{"compound": "the gas-phase ligand exchange TaCl5 + GeH4 → TaHCl4 + GeH3Cl", "method": "PBE0-D3(BJ)//ωB97X-D3(BJ)", "remark": "not checked against measurements", "activation enthalpy at 298 K relative to the separated reactants on the singlet surface [kJ mol⁻¹]": 82.4}
{"compound": "gas-phase reaction of ReF6 with (CH3)2NNH2 to form Re(CH3N(CH3)NH)F5 by proton transfer and HF elimination", "method": "r2SCAN-D4//ωB97X-D3(BJ)", "remark": "the same calculation in ωB97M-V missed its lab check on activation energies; strong spin-orbit coupling is left out", "activation enthalpy ΔH‡ at 298 K for the doublet pathway from isolated reactants [kJ mol⁻¹]": -29.3}
{"compound": "the gas-phase silylation Ni(CH2CHCH2)Cp + SiHCl3 → Ni(SiCl3)Cp + CH3CHCH2", "method": "PBE0-D3(BJ)//ωB97X-D3(BJ)", "remark": "not checked against measurements", "ΔH‡ (298 K, triplet path, vs. separated reactants) [kJ mol⁻¹]": 66.1}
{"compound": "gas-phase oxygen transfer Ru(CH3)Cp(CO) + N2O → RuO(CH3)Cp(CO) + N2", "method": "r2SCAN-D4//ωB97X-D3(BJ)", "remark": "the same calculation in ωB97M-V missed its lab check on activation energies; spin-contaminated; a far lower saddle may exist", "activation enthalpy at 298 K relative to the separated reactants on the singlet surface [kJ mol⁻¹]": 17.6}
{"compound": "TaH2F3 + SiH4 → TaH3F2 + SiH3F (gas-phase ligand exchange)", "method": "PBE0-D3(BJ)//ωB97X-D3(BJ)", "remark": "not checked against measurements", "activation enthalpy at 298 K relative to the separated reactants on the singlet surface [kJ mol⁻¹]": 53.8}
{"compound": "Sb(N(CH3)2)3 + NH2 → Sb(CH3NCH2)(N(CH3)2)2 + NH3 in the gas phase", "method": "PBE0-D3(BJ)//ωB97X-D3(BJ)", "remark": "the same calculation in ωB97M-V missed its lab check on activation energies", "activation enthalpy ΔH‡ at 298 K for the doublet pathway from isolated reactants [kJ mol⁻¹]": -6.4}
{"compound": "the gas-phase silylation Ni(tmeda)Cl2 + SiHCl3 → Ni(SiCl3)(tmeda)Cl + HCl", "system": "tmeda: tetramethylethylenediamine", "method": "ωB97M-V//ωB97X-D3(BJ) (ωB97X-V for some structures)", "remark": "not checked against measurements", "ΔH‡ (298 K, triplet path, vs. separated reactants) [kJ mol⁻¹]": 126.1}
{"compound": "Cu(dmap)2 + CH3 → Cu(CH3N(CH3)CHCH(CH3)O)(dmap) + CH4 in the gas phase", "system": "dmap: 1-dimethylamino-2-propoxide", "method": "PW6B95-D3(BJ)//ωB97X-D3(BJ)", "remark": "the same calculation in ωB97M-V missed its lab check on activation energies", "activation enthalpy at 298 K relative to the separated reactants on the singlet surface [kJ mol⁻¹]": 131.0}
{"compound": "reaction of Al(CH3)2I with HI to form Al(CH3)I2 and CH4 in the gas phase", "method": "r2SCAN-D4//ωB97X-D3(BJ)", "remark": "the same calculation in ωB97M-V missed its lab check on activation energies", "activation enthalpy at 298 K relative to the separated reactants on the singlet surface [kJ mol⁻¹]": -5.6}
{"compound": "vapor-phase oxidative addition (OA) step Pt(PF3)3 + CH4 → PtH(CH3)(PF3)3", "method": "PW6B95-D3(BJ)//ωB97X-D3(BJ)", "remark": "the same calculation in ωB97M-V missed its lab check on activation energies", "activation enthalpy at 298 K relative to the separated reactants on the singlet surface [kJ mol⁻¹]": 141.2}
{"compound": "reaction of Mo(CH2CHCH2)4 with HCOOH to form Mo(CH2CHCH2)3(HCOO) and CH3CHCH2 in the gas phase", "method": "PW6B95-D3(BJ)//ωB97X-D3(BJ)", "remark": "the same calculation in ωB97M-V missed its lab check on activation energies; part of the path wasn't followed, so the barrier may be higher", "activation enthalpy at 298 K relative to the separated reactants on the singlet surface [kJ mol⁻¹]": 94.3}
{"compound": "the gas-phase protolysis SiH3N(CH3)2 + CH3CH(CH3)OH → SiH3OCH(CH3)2 + HN(CH3)2", "method": "PW6B95-D3(BJ)//ωB97X-D3(BJ)", "remark": "the same calculation in ωB97M-V missed its lab check on activation energies", "activation enthalpy at 298 K relative to the separated reactants on the singlet surface [kJ mol⁻¹]": 54.8}
{"compound": "Al(CH3)2Cl + SiH2I2 → Al(CH3)2I + SiH2ClI (gas-phase ligand exchange)", "method": "PBE0-D3(BJ)//ωB97X-D3(BJ)", "remark": "not checked against measurements", "activation enthalpy at 298 K relative to the separated reactants on the singlet surface [kJ mol⁻¹]": 30.4}
{"compound": "reaction of SiH2I2 with CH3CH2OH to form SiH2IOCH2CH3 and HI in the gas phase", "method": "r2SCAN-D4//ωB97X-D3(BJ)", "remark": "the same calculation in ωB97M-V missed its lab check on activation energies", "activation enthalpy at 298 K relative to the separated reactants on the singlet surface [kJ mol⁻¹]": 12.6}
{"compound": "the gas-phase protolysis RuOF4 + HCOOH → RuO(HCOO)F3 + HF", "method": "ωB97M-V//ωB97X-D3(BJ) (ωB97X-V for some structures)", "remark": "this method missed its lab check on activation energies; the saddle lies below the separated products", "activation enthalpy at 298 K relative to the separated reactants on the singlet surface [kJ mol⁻¹]": -21.9}
{"compound": "gas-phase addition Mo((CH3)3CN)2Cl2 + HCl → Mo((CH3)3CNH)((CH3)3CN)Cl3", "method": "PW6B95-D3(BJ)//ωB97X-D3(BJ)", "remark": "not checked against measurements", "activation enthalpy at 298 K relative to the separated reactants on the singlet surface [kJ mol⁻¹]": 8.7}